DFT results

Compound; Symmetry; System; Theory; Remark; Result
Co(CH₃CH(CH₃)NC(CH₂)NCH(CH₃)CH₃)(ads) on CoSi₂(111) with outermost Si layer; -; -; RPBE//rev-vdW-DF2; the same calculation in rev-vdW-DF2 missed its lab check; formation energy (against Co(s), CH4(g), NH3(g) and H2(g)) 9.16 eV
fluorine interstitial defect in amorphous In-Ga-Zn oxide of metal composition In:Ga:Zn = 1:2:1; -; fluoride site at q = -1, bond lengths F–Zn 2.05 and 2.14 Å, F–In 2.38 Å, EF at the CBM, relative to ½F₂; HSE06; "a learned potential made the glass; not checked against measurements; one site in one model"; formation energy (charge -1) -3.24 eV
CHC on O-precovered Ru(0001) (9.8 O/nm²); -; slab cell with a surface area of 1.02 nm²; rev-vdW-DF2; this method missed its lab check on clean surfaces; "formation energy (against CH4(g) and H2(g)) 3.14 eV; change in adsorption energy from the clean surface (positive if weaker) 1.30 eV"
one extra H2O molecule (intact or dissociated into two OH groups) in amorphous In-Ga-Zn-O (In:Ga:Zn = 4:2:3); -; at a site beside a void where it rests at charge 0 as two hydroxyls, with O bonded to In at 2.19 Å, In at 2.19 Å, Ga at 2.29 Å, and O bonded to In at 2.13 Å, In at 2.16 Å, Fermi level at the conduction band minimum, against water vapour; HSE06; "a learned potential made the glass; not checked against measurements, and a related check on crystals missed; without dispersion; one site in one model"; formation energy (charge 0) -0.46 eV
interstitial F in amorphous In-Ga-Zn oxide (In:Ga:Zn = 4:1:1); -; at a site where it rests at charge -1 as a fluoride ion, with F bonded to In at 2.09 Å, In at 2.13 Å, Fermi level at the conduction band minimum, against ½F2; r2SCAN; "a learned potential made the glass; not checked against measurements; one site in one model"; formation energy (charge -1) -3.49 eV
Mo(CO)4 adsorbed on Mo(111); -; -; optB88-vdW//rev-vdW-DF2; the same calculation in rev-vdW-DF2 missed its lab check; formation energy (against Mo(s), CH4(g), H2O(g) and H2(g)) 3.30 eV
F dopant at the O site of amorphous Ga-Zn-O with cation ratio Ga:Zn = 1:5; -; EF at CBM, vs. ½F₂ and ½O₂, original O-site coordination: 1 Ga (1.80 Å) + 2 Zn (1.89, 1.98 Å); HSE06; "a learned potential made the glass; not checked against measurements; one site in one model; the ion has left its site, so it's more like an interstitial near a neutral vacancy"; formation energy (charge -1) 0.98 eV
C-on-Si substitutional center near the interface of SiO₂ with the polar basal planes of 4H-SiC; -; 1.4 Å into the 4H-SiC from interface 2, the C face, (000-1), of 4H-SiC against SiO2, at a site bonded to 4 C, Fermi level at the VBM of 4H-SiC, against graphite and Si; HSE06; "one site in one model; includes a wider rearrangement of the stack; not checked against measurements"; "formation energy (charge +2) 2.34 eV; formation energy (charge -2) 10.37 eV"
Ti(cyclo[CCHCHCHCH]) adsorbed on Si-terminated C54-TiSi2(111); -; -; rev-vdW-DF2; this method missed its lab check; formation energy (against Ti(s), CH4(g) and H2(g)) 3.95 eV
nitrogen substituting for oxygen in amorphous InGaZnO₄; -; site bonds in the undoped host: Ga–O 1.89 Å, Zn–O 1.95 Å, In–O 2.12 Å, EF = E_VBM + Eg, atomic references ½N₂ and ½O₂; HSE06; "a learned potential made the glass; not checked against measurements, and a related check on crystals missed; a single hole may be bound too weakly; one site in one model"; formation energy (charge 0) 4.74 eV
adsorbed CHCCHCHC on the Al-terminated γ-TiAl(110) surface; -; -; optB88-vdW//rev-vdW-DF2; the same calculation in rev-vdW-DF2 missed its lab check; formation energy (against CH4(g) and H2(g)) 5.10 eV
Al(C₂H₅) on the Al/Co-terminated (110) surface of CoAl; -; -; rev-vdW-DF2; this method missed its lab check; formation energy (against Al(s), CH4(g) and H2(g)) -0.19 eV
Ni(CO)₃ adsorbed on Ni-terminated δ-Ni₂Si(100) (axes b < a < c); -; -; r2SCAN+rVV10//rev-vdW-DF2; the same calculation in rev-vdW-DF2 missed its lab check; formation energy (against Ni(s), CH4(g), H2O(g) and H2(g)) 3.91 eV
H_i in the interfacial region of SiO₂ on Si(001); -; 7.1 Å into the Si from interface 1, bonded to 2 Si at charge +1, bonded to 1 Si at charge -1, Fermi level at the VBM of Si, against H2 molecules; r2SCAN; "one site in one model; not checked against measurements"; "formation energy (charge +1) 1.05 eV; formation energy (charge 0) 1.67 eV"
AlH(CH₂CHCH₂) on the Al/Ni-terminated (110) surface of NiAl; -; -; r2SCAN+rVV10//rev-vdW-DF2; the same calculation in rev-vdW-DF2 missed its lab check; formation energy (against Al(s), CH4(g) and H2(g)) 2.26 eV
interstitial fluorine in amorphous indium gallium oxide (In:Ga = 3:1); -; site occupied as fluoride at defect charge -1, F lying 2.02 Å from one Ga and 2.40 and 2.43 Å from two In cations, electron chemical potential at the CBM, ½F₂ reference state; HSE06 (relaxed in HSE06); "a learned potential made the glass; not checked against measurements; one site in one model"; formation energy (charge -1) -2.47 eV
Si₂ on the Al/Sc-terminated (111) surface of Al₃Sc; -; -; RPBE//rev-vdW-DF2; the same calculation in rev-vdW-DF2 missed its lab check; formation energy (against SiH4(g) and H2(g)) 0.29 eV
Mo₂N(001) slab (β phase, Mo/N termination) with MoO₂(NH) adsorbed; -; -; RPBE//rev-vdW-DF2; the same calculation in rev-vdW-DF2 missed its lab check; formation energy (against Mo(s), NH3(g), H2O(g) and H2(g)) -1.41 eV
Mo(PF₃) on tetragonal MoSi₂(112) with Si termination; -; -; RPBE//rev-vdW-DF2; the same calculation in rev-vdW-DF2 missed its lab check; formation energy (against Mo(s), HF(g), PH3(g) and H2(g)) -1.68 eV
Mo(PF₃)₄ surface species on a Mo₃Si(110) slab with silicon termination; -; -; rev-vdW-DF2; this method missed its lab check; formation energy (against Mo(s), HF(g), PH3(g) and H2(g)) -9.08 eV
CHC adsorbed on Rh(111); -; -; r2SCAN+rVV10//rev-vdW-DF2; "the same calculation in rev-vdW-DF2 missed its lab check; the slab's lower magnetic state isn't used"; formation energy (against CH4(g) and H2(g)) 2.57 eV
VN; P-6m2; neutral V vacancy; r2SCAN; not checked against measurements; formation energy (against bulk V) 4.66 eV
CH₂CCH surface species on a TaSi₂(101̄2) slab with silicon termination; -; -; RPBE//rev-vdW-DF2; "the same calculation in rev-vdW-DF2 missed its lab check; the surface itself rearranges"; formation energy (against CH4(g) and H2(g)) 3.97 eV
H_i near the a-ZrO₂/a-SiO₂ interface; -; 1.3 Å from interface 1 in a-SiO₂, bonded to 1 O for q = +1 and to 1 Si for q = -1, EF at the VBM of a-ZrO₂, relative to H₂ molecules; HISS; "one site in one model; not checked against measurements"; formation energy (charge +1) -3.96 eV